First-principles data

WSe<sub>2</sub> 6-layer stack, stacking order AbA CaC AbA CaC AbA BcB (bottom to top), stacking order: bottom → top, anions: uppercase by rev-vdW-DF2 with spin-orbit coupling (remark: not checked against measurements) → fraction of the VBM probability density in layer 6 from the bottom 99 %, E<sub>C</sub> − E<sub>vac</sub>,top at 0.56 of the Γ→K path -4.213 eV, fraction of the CBM state localized on layer 1 from the bottom 7 %, fraction of the CBM state localized on layer 2 from the bottom 22 %, fraction of the CBM state localized on layer 3 from the bottom 24 %, fraction of the CBM state localized on layer 4 from the bottom 30 %